Simulation summary

crystal & symmetry & system & functional & remark & result \\
\hline
InGaNAs & Pmm2, no. 25 & - & MACE-MPA-0 (machine-learned potential) & doubtful: it relaxed to a cell whose proportions differ from the given one's by over 8% & lowest optical phonon frequency at Γ (imaginary shown as negative) 75.58 1/cm \\
KNbO3 & Pm-3m & -2.25% biaxial strain in the (110) plane & SevenNet-0+D3(BJ) (machine-learned potential) & - & lowest optical phonon frequency at Γ (imaginary shown as negative) -189.6 1/cm \\
MgZnO2 & R3m & +1.6% biaxial strain in the (0001) plane, other dimensions held & DFT (PBE) & - & lowest optical phonon frequency at Γ (imaginary shown as negative) 123.4 1/cm; mean clamped-ion dielectric constant 3.896 \\
NiFe$_{2}$ & Fm$\bar{3}$m, no. 225 & - & MACE-MPA-0 (machine-learned potential) & - & lowest optical phonon frequency at Γ (imaginary shown as negative) 209.1 1/cm \\
KLiWCl$_{6}$ & F$\bar{4}$3m, no. 216 & - & SevenNet-0 (machine-learned potential) & - & lowest optical phonon frequency at Γ (imaginary shown as negative) -154.0 1/cm \\
ordered Ge$_{0.5}$Si$_{0.5}$O$_{2}$ & Cmmm, no. 65 & +0.75% uniaxial strain along [100] & DFT (PBEsol) & - & lowest optical phonon frequency at Γ (imaginary shown as negative) 183.8 1/cm; mean clamped-ion dielectric constant 3.893 \\
C15 CaRh$_{2}$ & - & at 2.5 GPa & PET-OMat-S (machine-learned potential) & - & lowest optical phonon frequency at Γ (imaginary shown as negative) 79.63 1/cm \\
BaZrO$_{2}$ & R3m, no. 160 & - & SevenNet-0 (machine-learned potential) & - & lowest optical phonon frequency at Γ (imaginary shown as negative) 61.48 1/cm \\
TaSi$_{3}$C$_{2}$Ge$_{2}$ & P3m1, no. 156 & - & GFN1-xTB (tight binding) & - & lowest optical phonon frequency at Γ (imaginary shown as negative) 26.06 1/cm \\
hcp rhodium & P6$_{3}$/mmc, no. 194 & - & DFT (PBE) & - & lowest optical phonon frequency at Γ (imaginary shown as negative) 149.3 1/cm \\
CuAu-ordered Ga$_{0.5}$Al$_{0.5}$As & - & - & DFT (PBE) & - & lowest optical phonon frequency at Γ (imaginary shown as negative) 87.26 1/cm \\
WZ indium arsenide & - & - & r2SCAN+D4 & - & lowest optical phonon frequency at Γ (imaginary shown as negative) 40.50 1/cm \\
Ga2NbSbO8 & Cm & - & r2SCAN meta-GGA & - & lowest optical phonon frequency at Γ (imaginary shown as negative) 103.8 1/cm; mean clamped-ion dielectric constant 3.994; static refractive index n(0) averaged over directions 1.998 \\
InGaSe2 & R3m & at 4 GPa & r2SCAN+D3(BJ) & - & lowest optical phonon frequency at Γ (imaginary shown as negative) 51.70 1/cm \\
YSc$_{2}$InN$_{4}$ & I$\bar{4}$m2, no. 119 & +1.5% biaxial strain in the (001) plane & DFT (PBEsol) & - & lowest optical phonon frequency at Γ (imaginary shown as negative) 95.82 1/cm \\
C & - & sheet, +1% uniaxial strain in its plane, at right angles to a shortest lattice vector & DFT (PBE) & - & lowest optical phonon frequency at Γ (imaginary shown as negative) 870.9 1/cm \\
InB$_{3}$N$_{4}$ & P$\bar{4}$3m, no. 215 & - & PET-OMat-S (machine-learned potential) & - & lowest optical phonon frequency at Γ (imaginary shown as negative) 246.3 1/cm \\
KCdSb & P4/nmm & -1.5% uniaxial strain along [110] & DFT (PBEsol) & doubtful & lowest optical phonon frequency at Γ (imaginary shown as negative) 32.08 1/cm \\
SrAg$_{2}$As$_{2}$ & P4/nmm, no. 129 & - & PET-OMat-S (machine-learned potential) & - & lowest optical phonon frequency at Γ (imaginary shown as negative) 40.06 1/cm \\
ordered Ga$_{0.5}$Al$_{0.5}$N & P3m1, no. 156 & +2% biaxial strain in the (0001) plane, other dimensions held & PET-OMat-S (machine-learned potential) & - & lowest optical phonon frequency at Γ (imaginary shown as negative) 187.1 1/cm \\
Zn$_{2}$NBr & P3m1, no. 156 & - & PBE+rVV10L & - & lowest optical phonon frequency at Γ (imaginary shown as negative) 66.43 1/cm \\
SrAs$_{2}$O$_{6}$ & P$\bar{3}$1m, no. 162 & at 2 GPa & PET-OMat-S (machine-learned potential) & - & lowest optical phonon frequency at Γ (imaginary shown as negative) 122.7 1/cm \\
HfTaV2Si4 & Pmmm & - & PET-MAD-S 1.6 (machine-learned potential) & - & lowest optical phonon frequency at Γ (imaginary shown as negative) -98.07 1/cm \\
2H-copper aluminum oxide & - & -1.2% biaxial strain in the (0001) plane & DFT (PBE) & - & lowest optical phonon frequency at Γ (imaginary shown as negative) 76.21 1/cm \\